First-principles data

| compound | space group | case | functional | remark | result |
|---|---|---|---|---|---|
| amorphous In-Ga mixed oxide with a molar In-to-Ga ratio of 3:1 | - | Ga atom (bonded to 6 O; to 5 O without the defect; 3.95 Å from the defect) at an O vacancy with one H 3.6 Å away (charge -1; as H on metal; the missing O was bonded to 3 In and 1 Ga; the metals nearest to the vacant site are Ga at 1.3 Å, In at 1.7 Å, In at 2.6 Å, In at 2.6 Å and In at 3.7 Å) | HSE06 on r²SCAN geometries | such values missed their lab check; a learned potential made the glass; metals trap two of the electrons, and in HSE06 such forms are almost never as stable as charge +1 | quadrupole coupling C_Q of ⁷¹Ga -4.6 MHz |
| interstitially incorporated Zr in amorphous HfO₂ | - | cell average, taking the minimum-energy configuration from each cell | DD-PBE0 on r²SCAN geometries | not checked against measurements; a learned potential made the glass; charge or spin leaves the guest in some cells | transition level above valence band (+4/+3) 4.28 eV; transition level above valence band (+1/0) 4.90 eV |
| aqueous Sn-O scission with H₂O₂ as the etching species (no O-O cleavage, Sn(OH)F₂-OSn(OH)₃ cluster for SnO₂) | - | extra explicit waters: 3, etchant: 1 M, path: new group binds to the metal first | r²SCAN-D4/SMD//B3LYP-D4 | this method missed its lab check; rough, as its top isn't a saddle; the metal has fewer neighbors than in many solids, so may react far more easily than its film; the metal may hold too few waters; ωB97M-V's barriers on metals are below measured ones; forms with a further bridge, which can be much lower, were left out | Gibbs energy barrier at 25 °C (largest rise from the reactants or any minimum reached first, even off the path) 62.2 kJ/mol; log10 of the Eyring rate per bond in s⁻¹ (25 °C, 1 mol/L of etchant) 1.9 |
| InSb-I | - | vanadium on the indium site | HSE06 | - | distance from the V atom to its nearest neighbour, Sb (charge 0) 2.72 Å; displacement of the V atom from the lattice site (charge 0) 0.11 Å |
| unsupported (110) slab of rutile TiO₂ (space group P42/mnm) containing 4 cation layers | - | 2×1 cell, 1 × (O → 2 Cl) on each face, 38 Å² cell | PBEsol on r²SCAN+rVV10 geometries | not checked against measurements; these methods wrongly put other TiO2 phases below rutile | energy relative to the bulk rutile (P42/mnm) phase and free HCl and H2O at 0 K 76.4 meV per cation |
| reaction AlH2(acac)* → AlH(acac)* + H* on Al/Ru-terminated RuAl(110) | - | acac: acetylacetonate | optB88-vdW//rev-vdW-DF2 | this method puts whole depositions too far uphill | reaction energy (each species adsorbed separately) 0.09 eV |
| a single Mn adatom on Pd(111) | - | - | transition-state theory on PBEsol | the same calculation in r2SCAN+rVV10 missed its lab check on barriers; only a scale, as the barrier is under 3 kT | rate per path of hopping in the easiest direction (250 °C) 2.5e+11 s⁻¹; rate per path of hopping in the easiest direction (400 °C) 4.1e+11 s⁻¹ |
| hydroxylated monoclinic ZrO₂(001) surface bearing 7.5 bridging OH/nm², after 0.9 OH/nm² were substituted by F | - | lateral cell area of 1.07 nm² | rev-vdW-DF2//r²SCAN+rVV10 | - | shift of the vacuum level from the unmodified surface (against the potential deep in the slab) 0.13 eV |
| 8-formula-unit BaTiO₃ perovskite supercell with 6 La substituted for Ba and 6 Al for Ti | - | one quasi-random cell, stress-free, space group Ama2, pseudocubic axes a ≤ b ≤ c, single domain at 0 K and fixed strain | r²SCAN+rVV10 with PBEsol's Born charges and ε∞ | not checked against measurements | permittivity between fields of ±1 MV/cm (along a) 39.0; polarization induced by 1 MV/cm (along a) 3.36 μC/cm²; energy density stored at 1 MV/cm (along a) 1.69 J/cm³ |
| interstitial F in a non-crystalline In-Ga-Zn mixed oxide (In:Ga:Zn = 2:2:1 by moles of metal) | - | avg. over sites | HSE06 (relaxed in HSE06) + transition-state theory with r²SCAN prefactors | a learned potential made the glass; not checked against measurements; a lower hop is often missed; one hop doesn't show how mobile it is | log10 of the lowest-barrier hop's rate per second (charge -1, F moves to another place, at 100 °C) 1.1; log10 of the lowest-barrier hop's rate per second (charge -1, F moves to another place, at 250 °C) 4.4; log10 of the lowest-barrier hop's rate per second (charge -1, F moves to another place, at 400 °C) 6.2 |
| antiferrodistortive SrTiO₃ | - | pair made of fluorine on the oxygen site and aluminum on the titanium site, charge +1, spin 1/2, on the O site with 4 Sr and 2 Ti at a mean 2.49 Å, about C1 symmetry, nucleus: Sr with 11 O at 2.68 to 2.82 Å and 1 F at 2.94 Å, 2.72 Å from the atom with the most spin | PBEsol on HSE06 geometries | some of the distortion may be the host's own; the sign means little, as η is near 1 | quadrupole coupling eQVzz/h of ⁸⁷Sr 14.4 MHz |
| Si–H bond oxidation in SiH₂(OH)-H by aqueous HO₂⁻ | - | 1 M etchant, +3 explicit H2O, multi-step oxidation | ωB97M-V/SMD//B3LYP-D4 | this method missed its lab check | gas-phase electronic part of the Gibbs energy barrier at 25 °C 71.4 kJ/mol; continuum solvation part of the Gibbs energy barrier at 25 °C -5.9 kJ/mol; zero-point part of the Gibbs energy barrier at 25 °C -5.3 kJ/mol; thermal enthalpy part of the Gibbs energy barrier at 25 °C -1.6 kJ/mol; entropic (-TΔS) part of the Gibbs energy barrier at 25 °C 4.9 kJ/mol |
| HfZrO4 | Pc | C on O's site next to W on Hf's site, polar orthorhombic phase, Hf and Zr in alternate (001) planes, charge +1, spin 1/2, on the O site with 2 Hf and 1 Zr at a mean 2.11 Å, about C1 symmetry, nucleus: O with 2 Hf at 2.03 to 2.17 Å and 1 Zr at 2.15 Å, 2.7 Å from the atom with the most spin | DD-PBE0 on HSE06 geometries | this charge is never the stable one | isotropic ¹⁷O hyperfine coupling a -9.20 MHz; axial ¹⁷O hyperfine coupling b (A∥ = a + 2b) -3.98 MHz; quadrupole coupling eQVzz/h of ¹⁷O 1.76 MHz; net spin on the atom (in its Voronoi cell) 0.024 electrons |
| wurtzite GaN | P63mc | Sc on Ga's site next to interstitial N, net spin 1 μB at charge 0 and 0 μB at charge -1 | HSE06 | - | transition level above valence band (0/-1) 2.40 eV; transition level below conduction band (0/-1) 0.81 eV |
| OH-terminated α-cristobalite SiO₂(101) with 4.9 single Si-OH groups per nm² | - | band of the symmetric Si-C stretch of CH3 bonded to Si (mixed with the symmetric Si-O stretch of O bonded to two Si; one mode per cell) at the reacting site before the step O-SiMe3* + HfCl4 → O-HfCl3* + SiMe3Cl (earlier: SiMe3(NMe2) binds at O-H and loses NMe2 as HNMe2), lateral cell size 1.6 nm² | r²SCAN+rVV10 | such values missed their lab check in r2SCAN+rVV10; less sure, as it couples to atoms that were held | harmonic wavenumber 600 cm-1; harmonic wavenumber with D in place of H 545 cm-1 |
| SiH* + * → H* + Si* on Rh(100), with * a surface site | - | - | optB88-vdW//rev-vdW-DF2 | the same calculation in rev-vdW-DF2 missed its lab check; the saddle is mainly another motion than the bond's breaking | activation barrier from the adsorbed reactant 0.57 eV |
| La₂Hf₂O₇ glass | - | reaction La-O + NH3 → La-NH2 + H-O of one molecule with one La-O bond, attack at La in 8-fold O coordination, breaking a typical 2.55 Å bond to O, which has 1 Hf and 3 La nearest neighbors and bond angles of 90°, 102° and 103° with that bond | r²SCAN+rVV10 | this method missed its lab check on reaction energies; a learned potential made the glass; other bonds change too; the search is unsure in glasses with a metal; the energy may include a settling of the glass | free energy of reaction (each gas at 1 bar, 25 °C) 1.78 eV; free energy of reaction (each gas at 1 bar, 400 °C) 2.38 eV; free energy of reaction (each gas at 1 bar, 900 °C) 3.12 eV |
| NbB₂ | P6/mmm | vacancy-mediated tin diffusion, on the Nb sublattice, in a pair with one Nb vacancy | PBEsol on r²SCAN geometries | not checked against measurements | solute-vacancy binding energy (positive if they attract) 0.41 eV |
| Ga diffusion along the Cu(111)/β-Si₃N₄(0001) coincidence interface | - | periodic interface cell with 9:1 surface cells, 0° between the lattices, Si₃N₄ strain -0.3% × -0.3% | r2SCAN | this method missed its lab check; an idealized interface | segregation energy from its most stable site in bulk Cu (negative if bound) -0.15 eV |
| wurtzite AlN | P63mc | S on N's site next to Zr on Al's site, charge +1, spin 1/2, about Cs symmetry, nucleus: Zr with 4 N at 2.04 to 2.42 Å and 1 S at 2.44 Å, part of the defect and with the most spin | PBEsol on HSE06 geometries | hardly checked against measurements for such a metal; the orbital term is left out, and may be large; the isotropic part lacks core polarization | axial ⁹¹Zr hyperfine coupling b (A∥ = a + 2b) 16.4 MHz |
| short-circuited NiAl(001)/wz-Zn₀.₆₇Mg₀.₃₃O(0001)/NiAl(001) heterostructure with each electrode terminated by its Al plane | - | 8 cation planes thick, ordered alloy with zigzag chains of the rarer cation, CsCl-type NiAl strained to fit the film, single domain, at the interface that the polarization points toward | r²SCAN+rVV10 | not checked against measurements; an interface reacted; the film reconstructed here | distance from the film's outermost cations to the electrode's first plane 2.64 Å; buckling of the electrode's first plane 0.30 Å; Bader charge of the nearer half of the electrode 3.95 e/nm²; mean Bader charge of the film's outermost O -1.50 e; greatest height of the film's O beyond its outermost cations 1.57 Å |
| initially bare Ge(100), with buckled dimers (p(2×2)), then modified (added Cl: 4.7 per nm²) | - | recoil ejection of Cl from the surface, kick along the outward normal to the Cl atom, which has 1 Cl-Ge bond to the surface and is outermost, 1.28 nm² cell at 0 K | r2SCAN | - | length of its Cl-Ge bond to the surface (before the kick) 2.17 Å; Bader charge of the kicked Cl (before the kick) -0.50 e |
| reaction Hf(cyclo[C(CH2)CHCHCHCH])(CH3O)(MeCp)(CH3)* → Hf(CH3O)(MeCp)(CH3)* + cyclo[C(CH2)CHCHCHCH]* on Si-terminated HfSi(210) (axes b < c < a) | - | - | harmonic transition-state theory on rev-vdW-DF2 | this method missed its lab check on barriers; an adsorbate's ring lies on the surface, and has nearly left its metal | log10 of the forward rate constant in s⁻¹ (200 °C) 7.8; log10 of the forward rate constant in s⁻¹ (300 °C) 8.6; log10 of the forward rate constant in s⁻¹ (400 °C) 9.2 |
| interstitial of Ti within the atomic layer of free-standing single-layer TiS₃ | - | - | r²SCAN+rVV10 | a carrier spreads over the cell; the same atoms are lower as another defect; such values missed their lab check | transition level above valence band (+1/0) 0.34 eV; transition level below conduction band (+1/0) 0.18 eV; transition level relative to the vacuum level (+1/0) -5.25 eV |